the aqueous reaction NH3 + Ge(OH)3(OGe(OH)3) → Ge(OH)3(NH2) + Ge(OH)4, undissociated molecules at 1 mol/L in pure water, no explicit solvent by ωB97M-V/C-PCM//B3LYP-D4 (remark: checked against only a few measurements) => ΔG of reaction (25 °C) 22.8 kJ/mol
aq. reaction producing CH<sub>3</sub>COOH + SiF(GeH<sub>3</sub>)<sub>2</sub>(OGeH<sub>3</sub>) from CH<sub>3</sub>C(O)OOH + SiF(GeH<sub>3</sub>)<sub>3</sub>, non-ionized species at 1 mol·L⁻¹ in pure water, solvent not modeled explicitly by r2SCAN-D4/SMD//B3LYP-D4 (remark: checked against only a few measurements) => ΔG of reaction (25 °C) -431.9 kJ/mol
aq. reaction producing SiH(ONH<sub>2</sub>)(SiH<sub>3</sub>)<sub>2</sub> + H<sub>2</sub> from NH<sub>2</sub>OH + SiH<sub>2</sub>(SiH<sub>3</sub>)<sub>2</sub>, non-ionized species at 1 mol·L⁻¹ in pure water, solvent not modeled explicitly by DLPNO-CCSD(T)/CBS//B3LYP-D4 plus ωB97M-V/SMD solvation (remark: checked against only a few measurements) => ΔG of reaction (25 °C) -33.9 kJ/mol
aq. reaction producing HBr + SiH<sub>3</sub>(OH) from H<sub>2</sub>O + SiH<sub>3</sub>Br, non-ionized species at 1 mol·L⁻¹ in pure water, solvent not modeled explicitly by DLPNO-CCSD(T)/CBS//B3LYP-D4 plus ωB97M-V/SMD solvation (remark: checked against only a few measurements) => ΔG of reaction (25 °C) 6.7 kJ/mol